{"formula": "amorphous multicomponent oxide with In, Ga and Zn cations in a mole ratio of 5:1:6", "case": "Zn atom (bonded to 4 O; 2.51 Å from the defect) at interstitial H (charge +1; as a hydroxyl; nearest metals Zn at 2.5 Å, Zn at 2.6 Å, In at 2.6 Å, In at 2.6 Å and In at 2.8 Å)", "xc": "r2SCAN meta-GGA", "remark": "such values missed their lab check; a learned potential made the glass", "nuclear quadrupole coupling constant C_Q of ⁶⁷Zn [MHz]": -13.4, "quadrupolar asymmetry": 0.38}
{"formula": "diamond-cubic Ge", "sg": "Fd-3m", "case": "Te on Ge's site, charge +2", "xc": "DFT (PBEsol)", "remark": "from a small supercell, whose images affect the defect strongly; the host's gap nearly or wholly closes in this functional", "onsite force constant Φ_ii of the tellurium atom along any direction [eV/Å²]": 7.3}
{"formula": "gas-phase dissociation SiH2MeCl⁺ → SiH2Cl⁺ + CH3", "xc": "ωB97M-V//ωB97X-D3(BJ)", "remark": "not checked against measurements", "0 K dissociation energy [eV]": 1.23}
{"formula": "asymmetric 44.4° grain boundary (1 -11 5)/(-1 -1 1) (Σ21) in fluorite NiSi2", "xc": "r2SCAN meta-GGA", "circumradius of the largest empty Delaunay sphere through the nuclei [angstrom]": 2.63}
{"formula": "fcc Ir", "sg": "Fm-3m", "case": "In migration by the vacancy mechanism, path: the lowest for long-range travel, on Ir's site, paired with a vacancy of Ir", "xc": "r2SCAN meta-GGA", "E_m [eV]": 2.84}
{"formula": "COH(ads) → OH(ads) + C(ads) on Al-terminated Al₃Ta(110)", "xc": "r²SCAN+rVV10//rev-vdW-DF2", "remark": "not checked against measurements", "ΔE_rxn (species adsorbed separately) [eV]": -1.39}
{"formula": "gas-phase electron-impact dissociative ionization RuH₂Cl + e⁻ → RuH₂⁺ (rearranged) + Cl + 2e⁻", "xc": "r²SCAN-D4//ωB97X-D3(BJ)", "remark": "not checked against measurements; a species has a lower, rearranged form", "thermodynamic threshold (T = 0 K) [eV]": 11.25}
{"formula": "regular gallium-oxygen bond near the interface of amorphous HfO₂ on amorphous InGa₃Zn₂O₈", "case": "1.6 Å into the amorphous InGa3Zn2O8 from interface 2, total charge 0, reaction: Ga-O + H2O → Ga-OH + H-O", "xc": "r²SCAN+rVV10", "remark": "one path at one site in one model; not checked against measurements", "E_IS relative to neutral site + H₂O(g) [eV]": -0.72, "TS energy referenced to the separated reactants, neutral site and gas-phase H₂O [eV]": 1.56, "energy of the reaction-path end point relative to the neutral site and H₂O at infinite separation [eV]": -0.58}